SrGeOSe$_{2}$ in P2$_{1}$2$_{1}$2$_{1}$ | PBEsol with ACBN0's U's | average ACBN0 Hubbard U on the p orbitals of the most electronegative anion 2.6 eV
CaAs$_{2}$O$_{6}$ in P6$_{3}$/mcm | PBEsol with ACBN0's U's | average ACBN0 Hubbard U on the p orbitals of the most electronegative anion 8.0 eV